DFT results

We ran MACE-MPA-0 (machine-learned potential) on Y$_{2}$GeSiO$_{7}$ [Cm] (uniaxial strain ∥ [001]: +0.75%) and found that its total energy per atom referenced to zero strain is 0.258 meV atom⁻¹ and its uniaxial stress (+ tensile, − compressive) is 0.791 GPa.

When Ba$_{2}$ZrTiO$_{6}$ [Fm$\bar{3}$m] (uniaxial strain ∥ [110]: +0.5%) is calculated with r2SCAN, the total energy per atom referenced to zero strain is 0.287 meV atom⁻¹ and the uniaxial stress (+ tensile, − compressive) is 1.339 GPa.